Relaxed structures from a DFT study of an ordered monolayer of the carboxylic acid C12H25NO2 (R-COOH → RCOO* + H*, R = 11-aminoundecyl, H* on a surface anion) on bare α-Al2O3(0001)

They can include metastable forms, forms that only their symmetry keeps from distorting, and reference structures, such as a clean host or a free molecule. Many lattices were held, and may come from another functional. Learned potentials proposed many of the starting structures, and made any amorphous part.

A slab (16 Al, 12 C, 25 H, 1 N and 26 O atoms), relaxed in rev-vdW-DF2 with the first 10 atoms held:
80
Lattice="2.6948 7.7793 0 -4.4914 1.5559 0 0 0 42" pbc="T T F"
Al -4.49 1.556 1
Al -0.897 4.668 1
O -1.574 0.59 1.137
O -3.192 2.625 1.137
O -0.621 3.009 1.137
O -2.472 5.258 1.137
O 0.401 5.737 1.137
O -1.519 7.677 1.137
Al -3.592 4.149 2.002
Al 0.001 7.261 2.002
Al -1.792 2.079 2.299
Al -2.696 6.737 2.302
O -0.225 1.615 3.301
O -2.203 3.666 3.291
O 0.603 4.063 3.308
O -1.097 6.288 3.292
O 1.423 6.779 3.318
O -0.275 8.707 3.305
Al -4.472 1.563 4.215
Al -0.925 4.666 4.214
Al 0.018 7.249 4.561
Al 0.897 2.611 4.651
O -3.428 2.513 5.498
O -0.632 3.211 5.491
O -2.271 5.159 5.46
O 0.244 5.7 5.589
O -1.435 7.842 5.566
O 1.291 8.246 5.566
Al -1.85 2.138 6.451
Al -2.684 6.65 6.588
Al -4.433 1.541 6.858
Al -0.902 4.578 6.861
Al 0.023 7.185 7.316
O -2.873 1.097 7.65
O -2.14 3.539 7.577
O 0.644 4.156 7.661
O -1.282 6.133 7.693
O 1.619 6.654 7.677
O -0.306 1.527 7.848
H -0.997 1.431 8.547
Al -3.46 4.253 8.591
O -0.417 3.049 9.88
H 1.507 5.31 9.921
O -2.39 4.091 10.085
H -0.881 6.141 10.066
C -1.101 4.073 10.183
C -0.499 5.342 10.726
H 1.042 7.618 10.73
C 1.007 5.458 10.893
H -1.048 8.508 10.858
C 1.362 6.839 11.451
H 1.368 4.668 11.573
H -1.006 5.517 11.692
H 0.172 1.42 11.779
C -1.654 8.591 11.781
H -1.948 2.204 12.057
H 0.771 7.02 12.368
H -1.322 7.768 12.443
C -4.066 2.148 12.466
C -2.622 2.31 12.925
H -2.658 4.464 12.938
H -0.247 3.703 13.18
H -0.245 0.699 13.339
H -2.359 1.483 13.614
C -2.361 3.644 13.621
H -0.966 6.005 13.951
C -0.911 3.848 14.052
H 1.448 5.311 14.163
H -3.021 3.735 14.504
C -0.649 5.222 14.669
H -0.629 3.059 14.776
H 0.719 7.601 14.878
C 0.807 5.457 15.053
H -1.42 8.509 15.19
H -1.289 5.36 15.559
C 1.058 6.848 15.626
H 1.129 4.705 15.795
N -2.027 8.563 16.013
H -0.07 0.144 16.439
H 0.432 7 16.521
